First-principles data

formula & theory & lowest exchange energy with the second layer [eV] & barrier of O + H [eV] & barrier of OH + H [eV] \\
\hline
Pt/Ru(0001) at −1.5% strain, 300 °C, 3000 Pa & RPBE & 0.99 & 0.71 & 0.29 \\